{"compound": "MoNi5", "space_group": "F-43m", "system": "Ti_Mo center, 1-in-4 replacement", "method": "PBEsol+SOC", "average DOS within approximately ±0.4 eV of the Fermi level [states/eV per atom]": 0.965}
{"compound": "Y3AlO", "space_group": "Pm-3m", "system": "neutral Al-on-Y antisite, 40-atom cell", "method": "DFT-r2SCAN", "average DOS within approximately ±0.4 eV of the Fermi level [states/eV per atom]": 0.559}
{"compound": "HfTiV8Si6", "space_group": "C2", "system": "neutral Va_V center, 32-atom supercell", "method": "r²SCAN+D3(BJ)-ATM", "average DOS within approximately ±0.4 eV of the Fermi level [states/eV per atom]": 0.731}
{"compound": "TaPd14Cu", "space_group": "P4/mmm", "method": "DFT-PBEsol", "average DOS within approximately ±0.4 eV of the Fermi level [states/eV per atom]": 1.042}
{"compound": "VW2MoSi8", "space_group": "P4/mmm", "method": "r²SCAN+D3(BJ)", "average DOS within approximately ±0.4 eV of the Fermi level [states/eV per atom]": 0.213}
{"compound": "Sr2CaPd4Sb3", "space_group": "C222", "system": "Au_Pd center (site 2 of 3), 1-in-12 replacement", "method": "vdW-DF2", "average DOS within approximately ±0.4 eV of the Fermi level [states/eV per atom]": 0.438}
{"compound": "Ca2Pt7GaSi3", "space_group": "I-4m2", "system": "neutral Pt vacancy (site 2 of 4), 26-atom cell", "method": "SCAN+rVV10", "average DOS within approximately ±0.4 eV of the Fermi level [states/eV per atom]": 0.269}
{"compound": "SnGeTe3", "system": "Al_Ge center in a sheet, 1-in-6 replacement", "method": "DFT-r2SCAN", "remark": "doubtful: the average over energy may be far from the value at the Fermi level itself, and can even change the other way", "average DOS within approximately ±0.4 eV of the Fermi level [states/eV per atom]": 0.373}
{"compound": "PuRu3C", "space_group": "Pm-3m", "system": "Hf_Pu center, Hf doping level: 25%", "method": "BLYP", "remark": "doubtful: the run may have ended in a false, metastable or unconverged electronic or spin state", "average DOS within approximately ±0.4 eV of the Fermi level [states/eV per atom]": 1.724, "net spin magnetization integrated over the cell [μB]": 0.033, "largest on-site spin moment [μB]": 0.114}
{"compound": "CrTi3TaC5", "space_group": "R3m", "system": "Nb substituting for Ti (site 3 of 3), 1 in 12", "method": "DFT-PBEsol", "remark": "doubtful: the cells may differ in a second way, such as a distortion that only some of them made, so their differences needn't come from the stated change", "average DOS within approximately ±0.4 eV of the Fermi level [states/eV per atom]": 0.330, "DOS spin polarization near E_F [%]": 7.26, "net spin magnetization integrated over the cell [μB]": 0.776, "largest on-site spin moment [μB]": 0.661}
{"compound": "ZrCu2Ga", "space_group": "Fm-3m", "system": "Hg_Ga center, 1-in-8 replacement", "method": "DFT (LDA)", "average DOS within approximately ±0.4 eV of the Fermi level [states/eV per atom]": 0.293}
{"compound": "CaY2HfP4", "space_group": "P2/m", "system": "Nb substituting for Hf, 1 in 4", "method": "HSE03", "average DOS within approximately ±0.4 eV of the Fermi level [states/eV per atom]": 0.138}
{"compound": "Ti4Nb3Pd", "space_group": "Pmmm", "system": "neutral Nb vacancy (8-fold site), 32-atom cell", "method": "vdW-DF2", "average DOS within approximately ±0.4 eV of the Fermi level [states/eV per atom]": 1.366}
{"compound": "Fe4AlSi3", "space_group": "P4/mmm", "system": "Zn substituting for Al, 1 in 4", "method": "DFT (LDA)", "average DOS within approximately ±0.4 eV of the Fermi level [states/eV per atom]": 0.590}
{"compound": "Ca3Sc2HfAs6", "space_group": "C2/m", "system": "neutral Hf-on-As antisite (site 2 of 2), 36-atom cell", "method": "DFT (LDA)", "average DOS within approximately ±0.4 eV of the Fermi level [states/eV per atom]": 0.262}
{"compound": "Hf3ZrN", "space_group": "Pm-3m", "method": "r²SCAN+D3(BJ)", "average DOS within approximately ±0.4 eV of the Fermi level [states/eV per atom]": 0.794}